Simulation summary

With HSE06, we obtain for CuIn4Se6 (space group P1) (temperature: 300) a phonon thermal conductivity in the direction of highest conductivity at room temperature from HSE06 Boltzmann transport calculations of 0.79 W/(m·K), a Tr(κL)/3 of the isotope-pure crystal at room temperature from the phonon Boltzmann equation with HSE06 of 0.69 W/(m·K), a 4-phonon scattering normalised by total scattering for heat-transporting modes at room temperature (phonon Boltzmann equation, HSE06 hybrid DFT) of 16.3 %, a phonon MFP at 50% of cumulative κL at room temperature from the HSE06 Boltzmann transport equation of 71.0 nm, an a-axis lattice thermal conductivity at room temperature (BTE, HSE06) of 0.68 W/(m·K) and a κL along b at room temperature (BTE, HSE06) of 0.78 W/(m·K). With r2SCAN+rVV10, we obtain for rhombohedral VLiCl6 (space group R-3) a compression modulus of 25 GPa. Calculations on K8SnSb4 (space group Fd-3m) (temperature: 300) with r2SCAN yield a highest principal lattice thermal conductivity (LTC) at room temperature from an r2SCAN phonon BTE calculation of 0.78 W/(m·K), a mean κ_lat at room temperature with no phonon–isotope scattering (r2SCAN phonon BTE) of 0.78 W/(m·K), a fractional four-phonon contribution to the inverse lifetime of heat-carrying phonons at room temperature from Boltzmann transport theory at the r2SCAN level of 8.0 %, a Λ50 at room temperature (phonon BTE, r2SCAN) of 24.5 nm, a r2SCAN-BTE κl ∥ a at room temperature of 0.78 W/(m·K) and a r2SCAN lattice thermal conductivity κL in the b direction at room temperature from the phonon Boltzmann equation of 0.78 W/(m·K). With r2SCAN, we obtain for tetragonal Ga2ZnSiN4 (space group I-42m) a density of 5.55 g/cm3, a decomposition energy ΔEd (compound minus competing phases) of 11 meV per atom and a cohesive energy per atom of 4.65 eV atom⁻¹.